| crystal | space group | case | method | remark | result | measured |
|---|---|---|---|---|---|---|
| InAg | C2/m | - | r2SCAN | - | cell volume per atom 21.0 A^3/atom | - |
| rutile MoO2 | - | (001) surface, thickness t = 4.0 Å | r2SCAN+rVV10 | doubtful | work function φ 3.42 eV | MoO2 (P21/c): work function 5.9 eV (photoemission spectroscopy) |
| InAgCs2Br3Cl3 | Fmm2 | - | HSE06@PBE | - | calculated band-gap energy 1.56 eV | - |
| SiGeO4 | Cmmm | neutral Si-on-Ge antisite defect, 24-atom supercell | HSE06@PBE | - | calculated maximum gap around the Fermi energy 4.713 eV; calculated E_gap (HOMO-LUMO) 4.713 eV | - |
| CdMgS2 | R3m | Se-on-S substitution (next to 3 Cd and 1 Mg), site fraction 1/14 | PBE0@PBE | - | calculated maximum gap around the Fermi energy 3.507 eV; calculated E_gap (HOMO-LUMO) 3.507 eV | - |
| Bi3Sb3Se4Te5 | Cm | two-dimensional crystal, layer count 1 | rVV10 | doubtful | ionization potential (IP) 5.23 eV | - |
| MoZrSi | Fmmm | (110) surface, thickness t = 4.4 Å | PBE | - | E_surf 1.93 J m⁻² | - |
| MoW | Imma | neutral vacancy on the W sublattice, 36-atom supercell | PBE | - | N(E) within ~0.4 eV of E_F 0.562 states/eV per atom | - |
| ZnI2O6 | P3 | - | SevenNet-l3i5+D3(BJ) (machine-learned potential) | - | cell volume per atom 14.3 A^3/atom | - |
| Sb2Se2Te | R-3m | two-dimensional crystal, 3-layer slab | HSEsol | - | electron affinity (EA) 4.77 eV | - |
| NiCoFe | P3m1 | (11-20) surface, thickness t = 6.3 Å | PBE | - | work function φ 4.32 eV | - |
| WHfO4 | P2_1/c | (001) surface, thickness t = 5.1 Å | PBE | doubtful: it includes the strain energy of another functional's geometry | E_surf 0.86 J m⁻² | - |
| Al2Ba3Si2 | - | film with its surfaces parallel to the (010) planes, roughly 10 Å in thickness, outermost Ba sites occupied by Ca | PBE | - | mean nearest-neighbour distance 2.867 Å; thickness t measured between outermost atomic centres 7.855 Å; nearest-neighbour distance from a substitution site to the rest of the slab 3.175 Å | - |
| Zn5S4Se | Imm2 | - | r2SCAN | - | cell volume per atom 20.1 A^3/atom | - |
| ZnMg3Se4 | R-3m | (11-20) surface, thickness t = 9.6 Å | PBEsol | - | mean nearest-neighbour distance 2.534 Å; slab thickness between the outermost nuclei 8.404 Å; separation of the closest pair of atoms 2.392 Å | - |
| B1 PbTe | - | (110) surface, thickness t = 18.2 Å | PBE | - | ionization potential (IP) 4.49 eV | PbTe (Fm-3m): ionisation energy 5 eV (sum of gap and electron affinity) |
| wurtzite CdSe | - | (10-10) surface, thickness t = 11.2 Å | PBEsol | - | electron affinity (EA) 4.56 eV | CdSe (hexagonal, P63mc): electron affinity 4.95 eV |
| TaK3O8 | I-42m | Hf-on-Ta substitution, site fraction 1/4 | r2SCAN+D3(BJ) | - | total spin moment per cell 1 μB; maximum spin magnetic moment on a single atom 0.100 μB | - |
| BiTlSeTe | R3m | (11-20) surface, thickness t = 6.5 Å | PBEsol | - | mean nearest-neighbour distance 2.835 Å; slab thickness between the outermost nuclei 4.494 Å; separation of the closest pair of atoms 2.778 Å | - |
| Ga4AlP5 | Imm2 | - | revPBE | doubtful: it includes the strain energy of another functional's geometry | ΔH_f -0.45 eV/atom | - |
| KZnAs | P63/mmc | neutral As-on-Zn antisite, 24-atom cell | PBEsol | doubtful: the moment doesn't fit the electron count, so bands are partly filled on this k-mesh | total spin moment per cell 0.556 μB; maximum spin magnetic moment on a single atom 0.109 μB | - |
| TiSnSi8C10 | R3m | - | PBEsol | - | volumetric mass density 3.817 g/cm^3; mean nearest-neighbour distance 1.901 Å; lattice parameter a 3.150 Å; lattice constant c 77.67 Å; Sn–neighbour distance averaged over the 4 closest atoms 2.081 Å; Ti–neighbour distance averaged over the 4 closest atoms 2.002 Å | - |
| Au3AsS3 | R3c | - | r2SCAN | - | calculated band-gap energy 1.52 eV | - |
| InNi2Zr2 | P4/mbm | - | MACE-MPA-0 (machine-learned potential) | - | cell volume per atom 17.5 A^3/atom | - |